Computed values

| compound | space group | case | functional | mean electron mass by G0W0 [mₑ] |
|---|---|---|---|---|
| In2GeSe | I-42d | start: HSE06, carriers: electrons | G₀W₀@HSE06, with spin-orbit coupling where it matters, averaged at 300 K, over all directions | 0.04 |